First-principles data

Crystal; Space group; Case; Theory; Result
monoclinic PtSSe; Cm, no. 8; 2D sheet, 2 layers; rVV10; cleavage energy 0.51 J/m2
rhombohedral K2NaYCl6; R-3, no. 148; -; PET-MAD-S 1.6+D3(BJ) (machine-learned potential); highest zone-centre vibration of the computed cell 287.6 cm⁻¹